With HSE06 hybrid DFT, we obtain for a H(i) center in amorphous O71.43Nb28.57 (site average) (remark: this method failed its lab check; a learned potential made the glass; the carrier often lies away from the defect) a charge-state transition level (+/0) referenced to the VBM of 4.01 eV and a donor ionization energy (+/0) of 0.31 eV.